HSE06 hybrid DFT run on yttrium(III) fluoride (YF₃) (space group P6₃/mmc) finished: lattice constant a = 3.930 Å, lattice constant c = 6.935 Å, density = 5.223 g/cm³, mean distance to the nearest neighbour = 2.264 Å [expt.: YF3 (Pnma): density = 5.069 g/cm³]
r2SCAN+D3(BJ) run on VPt₃Se₆Te₂ (space group P3m1), -1% [112̄0] uniaxial strain finished: lattice constant a = 3.790 Å, lattice constant c = 21.15 Å, density = 8.689 g/cm³, mean distance to the nearest neighbour = 2.560 Å, shortest distance from Te to its first shell of neighbours = 2.644 Å, longest distance from Te to its first shell of neighbours = 2.650 Å
r2SCAN meta-GGA run on Ti3Pt (space group Pm-3n) finished: lattice constant a = 5.025 Å, density = 8.862 g/cm³, mean distance to the nearest neighbour = 2.587 Å, shortest distance from Ti to its first shell of neighbours = 2.513 Å, longest distance from Ti to its first shell of neighbours = 3.077 Å [expt.: a = 5.031 Å (A15)]
r2SCAN meta-GGA run on β-plumbic oxide, +0.5% (110) biaxial strain finished: lattice constant a = 5.001 Å, lattice constant c = 3.430 Å, density = 9.262 g/cm³, mean distance to the nearest neighbour = 2.175 Å, shortest distance from O to its first shell of neighbours = 2.168 Å, longest distance from O to its first shell of neighbours = 2.193 Å [expt.: unstrained PbO2 (P42/mnm): density = 9.4 g/cm³ (298 K); unstrained PbO2 (plattnerite, P42/mnm): a = 4.941, c = 3.374 Å]
HSE06 hybrid DFT run on Cu₂CdGeS₂Te₂ (space group Fmm2), -0.75% [001] uniaxial strain finished: lattice constant a = 8.252 Å, lattice constant b = 8.389 Å, lattice constant c = 11.21 Å, density = 5.406 g/cm³, mean distance to the nearest neighbour = 2.415 Å, shortest distance from Cd to its first shell of neighbours = 2.643 Å
r2SCAN meta-GGA run on In₄GaB₂P₇ (space group Imm2) finished: lattice constant a = 3.814 Å, lattice constant b = 27.26 Å, lattice constant c = 5.455 Å, density = 4.494 g/cm³, mean distance to the nearest neighbour = 2.259 Å, shortest distance from B to its first shell of neighbours = 1.977 Å
HSE06 hybrid DFT run on Ca₂BiInS₅ (space group Cmc2₁), P = 4 GPa finished: lattice constant a = 3.895 Å, lattice constant b = 16.94 Å, lattice constant c = 11.98 Å, density = 4.742 g/cm³, mean distance to the nearest neighbour = 2.602 Å, shortest distance from S to its first shell of neighbours = 2.371 Å
r2SCAN meta-GGA run on Ag₃Cd₂F₇ (space group I4/mmm), P = 16 GPa finished: lattice constant a = 4.123 Å, lattice constant c = 18.42 Å, density = 7.227 g/cm³, mean distance to the nearest neighbour = 2.137 Å, mean distance from the Cd site to its 6 nearest neighbours = 2.127 Å
HSE06 hybrid DFT run on magnesium methanide (Mg₂C) (space group Fm3̄m), +2% [111] uniaxial strain finished: lattice constant a = 5.431 Å, density = 2.515 g/cm³, mean distance to the nearest neighbour = 2.337 Å, shortest distance from C to its first shell of neighbours = 2.337 Å, longest distance from C to its first shell of neighbours = 2.394 Å, mean transverse strain = -0.482 % [expt.: unstrained Mg2C (cubic, Fm-3m): density = 2.503 g/cm³]
DFT (PBEsol) run on HgPbSSe (space group P2/m) finished: lattice constant a = 7.654 Å, lattice constant b = 4.463 Å, lattice constant c = 8.075 Å, β of the conventional cell = 102.5 °, shortest distance from Se to its first shell of neighbours = 2.412 Å, longest distance from Se to its first shell of neighbours = 2.412 Å
r2SCAN meta-GGA run on Sc₃N (space group R3̄c) finished: lattice constant a = 5.669 Å, lattice constant c = 15.71 Å, density = 3.391 g/cm³, mean distance to the nearest neighbour = 2.252 Å, shortest distance from N to its first shell of neighbours = 2.252 Å, longest distance from N to its first shell of neighbours = 2.252 Å
r2SCAN meta-GGA run on Si₂CSn (space group Pmm2) (remark: doubtful) finished: lattice constant a = 3.982 Å, lattice constant c = 7.617 Å, shortest distance from C to its first shell of neighbours = 1.924 Å
r2SCAN meta-GGA run on SrSnZnSb₂ (space group Cmc2₁) finished: lattice constant a = 4.722 Å, lattice constant b = 17.26 Å, lattice constant c = 7.344 Å, density = 5.718 g/cm³, mean distance to the nearest neighbour = 2.929 Å
r2SCAN meta-GGA run on PtCuF6 (space group R-3), at 4 GPa finished: lattice constant a = 4.775 Å, density = 6.847 g/cm³, mean distance to the nearest neighbour = 1.955 Å
r2SCAN meta-GGA run on TaNb₂Mn₃ (space group I4/mmm) finished: lattice constant a = 4.312 Å, lattice constant c = 18.30 Å, density = 10.38 g/cm³, mean distance to the nearest neighbour = 2.639 Å
r2SCAN meta-GGA run on InGa₃N₃Sb (space group Cm) finished: lattice constant a = 15.10 Å, lattice constant b = 3.408 Å, lattice constant c = 6.316 Å, density = 5.417 g/cm³, mean distance to the nearest neighbour = 2.021 Å, β of the conventional cell = 113.1 °
r2SCAN+D3(BJ) run on Mo3S2Se2Te2 (space group P3m1) finished: lattice constant a = 3.325 Å, lattice constant c = 20.36 Å, density = 6.516 g/cm³, mean distance to the nearest neighbour = 2.553 Å
r2SCAN+D3(BJ) run on ordered Zr₀.₇₅Ti₀.₂₅Te₂ (space group R3̄m), P = 1 GPa finished: lattice constant a = 7.802 Å, lattice constant c = 20.42 Å, density = 6.213 g/cm³, mean distance to the nearest neighbour = 2.833 Å, mean distance from the Te site to its 3 nearest neighbours = 2.861 Å
r2SCAN meta-GGA run on Ag₂CuF₄ (space group Cmce) finished: lattice constant a = 9.225 Å, density = 5.467 g/cm³, mean distance to the nearest neighbour = 2.030 Å, shortest distance from Ag to its first shell of neighbours = 2.382 Å, longest distance from Ag to its first shell of neighbours = 2.514 Å
r2SCAN meta-GGA run on LuGaB₂O₆ (space group R3̄), -1.5% (0001) biaxial strain finished: lattice constant a = 4.668 Å, lattice constant c = 15.53 Å, density = 6.158 g/cm³, mean distance to the nearest neighbour = 1.519 Å, shortest distance from O to its first shell of neighbours = 1.373 Å, longest distance from O to its first shell of neighbours = 1.373 Å
HSE06 hybrid DFT run on FeSeO (space group P2₁/c), P = 10 GPa finished: lattice constant a = 5.236 Å, lattice constant b = 5.132 Å, lattice constant c = 5.251 Å, density = 7.313 g/cm³, mean distance to the nearest neighbour = 1.891 Å, shortest distance from O to its first shell of neighbours = 1.835 Å
HSE06 hybrid DFT run on ordered In₀.₄Ga₀.₆As (space group Cm) finished: lattice constant a = 13.69 Å, lattice constant b = 4.128 Å, lattice constant c = 10.14 Å, density = 5.407 g/cm³, mean distance to the nearest neighbour = 2.495 Å, β of the conventional cell = 119.3 °
DFT (PBEsol) run on CuAl2-type iron digermanide finished: lattice constant a = 5.808 Å, lattice constant c = 4.881 Å, density = 8.114 g/cm³, mean distance to the nearest neighbour = 2.486 Å [expt.: a = 5.9, c = 4.94 Å (tetragonal), density = 7.7 g/cm³ (tetragonal)]
r2SCAN meta-GGA run on Ag₄NiIn₃ (space group P2/m), +1% (100) biaxial strain finished: lattice constant a = 4.655 Å, lattice constant b = 3.419 Å, lattice constant c = 9.491 Å, density = 9.282 g/cm³, mean distance to the nearest neighbour = 2.771 Å, shortest distance from Ag to its first shell of neighbours = 2.866 Å